Computed values

Crystal; System; Theory; Remark; Energy above the polar orthorhombic phase (Pca2_1) [meV per formula unit]
antipolar orthorhombic (Pbca) Hf0.5Zr0.5O2 with La on 6.25% of the cation sites and Ta on 6.25% of the cation sites; stress-free, one quasi-random Hf14Zr14La2Ta2O64 cell; r²SCAN+rVV10; not checked against measurements; -16.8
cadmium-doped HfO2, antipolar orthorhombic phase (Pbca), 9.38% of cation sites doped, 4.69% of oxygen sites vacant as compensation; stress-free, one quasi-random Hf29Cd3O61 cell; r²SCAN+rVV10; not checked against measurements; -12.6
ZrO2:Al,Y (antipolar Pbca, Al = 6.25% of cations, Y = 6.25% of cations, compensating V_O = 3.12% of O sites); stress-free, one quasi-random Zr28Al2Y2O62 cell; HSE06 on r²SCAN+rVV10 geometries; "not checked against measurements; a more distorted form of the stress-free polar phase is lower"; -9.6
non-polar orthorhombic (Pbcn) HfO2 with Y on 3.12% of the cation sites and F on 1.56% of the anion sites; stress-free, one quasi-random Hf31YO63F cell; r²SCAN+rVV10; not checked against measurements; 72.5
Zr:HfO2, tetragonal P42/nmc, 75% cation-site substitution, dopants ordered into adjacent cation planes in turn perpendicular to the polar-phase b axis; stress-free, Zr24Hf8O64 cell; r2SCAN; the same calculation in r2SCAN+rVV10 missed its lab check; 43.4
scandium and tantalum co-doped HfO2, antipolar orthorhombic phase (Pbca), at 3.12% and 3.12% of cation sites, respectively; stress-free, one quasi-random Hf30ScTaO64 cell; PBEsol; not checked against measurements; -16.6
HfO2:Y,Ce (antipolar Pbca, Y = 6.25% of cations, Ce = 3.12% of cations, compensating V_O = 1.56% of O sites); stress-free, one quasi-random Hf29Y2CeO63 cell; r²SCAN+rVV10; not checked against measurements; -10.7
P42/nmc tetragonal Hf0.5Zr0.5O2, La on 12.5% of cation sites, compensating O vacancies on 3.12% of O sites; stress-free, one quasi-random Hf14Zr14La4O62 cell; r²SCAN+rVV10; "this method missed its lab check; the tetragonal cell is distorted, and is tetragonal only on average"; -29.7
monoclinic ZrO2, space group P21/c, with Si substituted on 3.12% of the cation sublattice; stress-free, one quasi-random Zr31SiO64 cell; r²SCAN+rVV10; not checked against measurements; -31.4
antipolar orthorhombic (Pbca) Hf0.5Zr0.5O2 with In on 12.5% of the cation sites and compensating vacancies on 3.12% of the O sites; stress-free, one quasi-random Hf14Zr14In4O62 cell; r2SCAN; not checked against measurements; -9.2
antipolar orthorhombic (Pbca) ZrO2 with La on 6.25% of the cation sites and Nb on 6.25% of the cation sites; stress-free, one quasi-random Zr28La2Nb2O64 cell; HSE06 on r²SCAN+rVV10 geometries; not checked against measurements; -4.8
tetragonal polymorph of ZrO2 (P42/nmc) with titanium replacing 3.12% of the host cations; stress-free, one quasi-random Zr31TiO64 cell; r2SCAN; the same calculation in r2SCAN+rVV10 missed its lab check; 24.0
antipolar orthorhombic (Pbca) ZrO2 with Ce on 6.25% of the cation sites, with the dopants filling adjacent cation planes in turn, normal to the polar phase's c axis; stress-free, Zr30Ce2O64 cell; PBEsol; not checked against measurements; -8.5
antipolar orthorhombic (Pbca) ZrO2 with Sn on 3.12% of the cation sites and uncompensated vacancies on 1.56% of the O sites; stress-free, one quasi-random Zr31SnO63 cell; r2SCAN; not checked against measurements; -4.3
antipolar orthorhombic (Pbca) HfO2 with Mo on 6.25% of the cation sites and compensating vacancies on 3.12% of the cation sites; stress-free, one quasi-random Hf29Mo2O64 cell; r2SCAN; not checked against measurements; -7.4
tetragonal (P42/nmc) ZrO2 with Y on 12.5% of the cation sites and compensating vacancies on 3.12% of the O sites, with the dopants filling adjacent cation planes in turn, normal to the polar phase's a axis; stress-free, Zr28Y4O62 cell; HSE06 on r²SCAN+rVV10 geometries; "the same calculation in r2SCAN+rVV10 missed its lab check; the polar phase is strongly distorted"; -34.5
cation-anion co-doped ZrO2 (La on 3.12% of metal sites, F on 1.56% of anion sites) in the antipolar orthorhombic Pbca phase; stress-free, one quasi-random Zr31LaO63F cell; HSE06 on r²SCAN+rVV10 geometries; not checked against measurements; -7.0
antipolar orthorhombic (Pbca) HfO2 with Zr on 50% of the cation sites, with the dopants filling adjacent cation planes in turn, normal to the polar phase's c axis; stress-free, Hf16Zr16O64 cell; r²SCAN+rVV10; not checked against measurements; -16.8
tetragonal (P42/nmc) ZrO2 with Y on 6.25% of the cation sites and F on 3.12% of the anion sites; stress-free, one quasi-random Zr30Y2O62F2 cell; r²SCAN+rVV10; this method missed its lab check; 26.2
tetragonal (P42/nmc) ZrO2 with In on 3.12% of the cation sites and Nb on 3.12% of the cation sites; stress-free, one quasi-random Zr30InNbO64 cell; r2SCAN; the same calculation in r2SCAN+rVV10 missed its lab check; 28.1
Ca-substituted m-phase Hf0.5Zr0.5O2 (P21/c) with a Ca cation fraction of 3.12% and a compensating O-vacancy fraction of 1.56%; stress-free, one quasi-random Zr16Hf15CaO63 cell; r²SCAN+rVV10; not checked against measurements; -32.0
P21/c monoclinic phase of Hf0.5Zr0.5O2 with Sc dopants on 12.5% of cation sites and Ta co-dopants on 12.5%; stress-free, one quasi-random Hf12Zr12Sc4Ta4O64 cell; PBEsol; not checked against measurements; -58.1
tetragonal polymorph of ZrO2 (P42/nmc) with cerium replacing 9.38% of the host cations; stress-free, one quasi-random Zr29Ce3O64 cell; r²SCAN+rVV10; this method missed its lab check; 8.2
Sc:HfO2, tetragonal P42/nmc, 6.25% cation-site substitution with 1.56% compensating and 3.12% additional uncompensated O-site vacancies; stress-free, one quasi-random Hf30Sc2O61 cell; PBEsol; "the same calculation in r2SCAN+rVV10 missed its lab check; the tetragonal cell is distorted, and is tetragonal only on average"; 33.7
centrosymmetric orthorhombic Hf0.5Zr0.5O2 (Pbcn); stress-free, one quasi-random Hf16Zr16O64 cell; r2SCAN; not checked against measurements; 46.5
monoclinic (P21/c) ZrO2 with Ce on 12.5% of the cation sites, with the dopants filling adjacent cation planes in turn, normal to the polar phase's b axis; stress-free, Zr28Ce4O64 cell; HSE06 on r²SCAN+rVV10 geometries; not checked against measurements; -32.2
antipolar orthorhombic (Pbca) ZrO2 with La on 6.25% of the cation sites, Ti on 3.12% of the cation sites and compensating vacancies on 1.56% of the O sites; stress-free, one quasi-random Zr29La2TiO63 cell; LDA; not checked against measurements; -8.9
P21/c monoclinic phase of ZrO2 with Y dopants on 12.5% of cation sites and Ta co-dopants on 12.5%; stress-free, one quasi-random Zr24Y4Ta4O64 cell; r2SCAN; not checked against measurements; -32.5
antipolar orthorhombic (Pbca) ZrO2 with Si on 12.5% of the cation sites, with the dopants filling adjacent cation planes in turn, normal to the polar phase's a axis; stress-free, Zr28Si4O64 cell; r²SCAN+rVV10; not checked against measurements; 46.9
tetragonal polymorph of ZrO2 (P42/nmc) with germanium replacing 9.38% of the host cations; stress-free, one quasi-random Zr29Ge3O64 cell; r2SCAN; "the same calculation in r2SCAN+rVV10 missed its lab check; the polar phase is strongly distorted"; -31.6
tetragonal polymorph of HfO2 (P42/nmc) with 3.12% of its cation sites taken by Al and 3.12% by Ta; stress-free, one quasi-random Hf30AlTaO64 cell; LDA; "the same calculation in r2SCAN+rVV10 missed its lab check; the tetragonal cell is distorted, and is tetragonal only on average"; 50.6
Gd/Nb co-doped orthorhombic Pbcn HfO2 with 6.25% Gd and 6.25% Nb on the cation sites; stress-free, one quasi-random Hf28Gd2Nb2O64 cell; PBEsol; not checked against measurements; 59.8